Sr2ZnSn3 [P63/mmc]
functional: r²SCAN
density ρ: 5.42 g cm⁻³
energy above the lowest-energy combination of other phases: -4 meV per atom
cohesive energy: 3.09 eV/atom
density of states at the Fermi level: 0.07 per eV per atom

hexagonal Hf2Sc3Sb3 [P63/mcm]
functional: r²SCAN
ΔHf: -0.82 eV/atom

orthorhombic yttrium nickelate perovskite, (301)-oriented surface
functional: r²SCAN
specific surface energy: 1.59 J/m²

monoclinic ordered K0.5Na1.5Al2Se3 [C2/m]
functional: HSE
theoretical minimum direct band gap: 2.81 eV
bandgap calculated with spin–orbit coupling (SOC): 2.64 eV

trigonal CaMg2N2 (calcium magnesium nitride) [P-3m1]
functional: r2SCANh
ΔHf: -0.97 eV/atom

Ta3Al2N [P4132], interstitial Be
functional: r²SCAN
change in the cell's net magnetic moment due to a single beryllium interstitial: 0.00 μ_B

orthorhombic MgSeO3 (magnesium selenite) [Pnma]
functional: r2SCAN+rVV10
magnetic moment: 0.00 Bohr magnetons per atom

tetragonal Hf16CuBa15O48 [I4mm]
functional: r2SCAN0
theoretical E_gap: 5.18 eV

hexagonal In3Mg2Na3 [P-62m]
functional: r2SCAN+rVV10
elongation of the equilibrium crystal shape: 1
equilibrium morphology flatness: 1.227
proportion of the equilibrium particle surface occupied by the dominant facet type: 47 %
weighted surface energy γ̄ (Wulff shape): 0.54 J/m²
formation energy at a particle size of 5 nm: -0.037 eV/atom
degree of sphericity of the equilibrium crystal habit: 0.95

BiScO3 [R3c]
functional: r²SCAN
donor level depth EC − ED (hydrogenic model): 8.8 meV
donor Bohr radius: 21.1 angstrom
effective static dielectric constant seen by a point charge: 38.6

GeS2 [I-42d], interstitial Pd
functional: the study of a defect (r2SCAN, against HSE06's band edges)
defect formation energy for a midgap Fermi level, minimized over the allowed atomic chemical potentials: 1.37 eV
interstitial formation energy at mid-gap (elemental reference): 0.72 eV

orthorhombic Si2Te [Cmcm]
functional: r2SCAN+rVV10
elongation of the equilibrium crystal shape: 1.26
equilibrium morphology flatness: 3.73
proportion of the equilibrium particle surface occupied by the dominant facet type: 69 %
weighted surface energy γ̄ (Wulff shape): 0.353 J/m²
formation energy at a particle size of 5 nm: 0.104 eV/atom
degree of sphericity of the equilibrium crystal habit: 0.66

monoclinic ZnCu16Sr7O24 [C2]
functional: r2SCAN+U
ΔHf: -1.49 eV/atom

ilmenite-type SnTiO3 [R-3]
functional: the RPA on parting layers (on PBEsol's orbitals, with r2SCAN+U+rVV10's spacing and relaxation)
RPA exfoliation energy: 11.9 meV/Å^2

hollandite-type manganese dioxide, (210)-oriented surface
functional: r²SCAN
specific surface energy: 1.08 J/m²

rhombohedral Co6Ta7 [R-3m], (10-14)-oriented surface
functional: r²SCAN
specific surface energy: 2.98 J/m²